Calculations on Ag2CuAlSn [Fmm2] with MACE-MPA-0 (machine-learned potential) (remark: doubtful: it includes the strain energy of another functional's geometry) yield an excess enthalpy over a mechanical mixture of I4/mmm Ag2CuSn2 and I4/mmm Ag2CuAl2 of 64.64 meV atom⁻¹.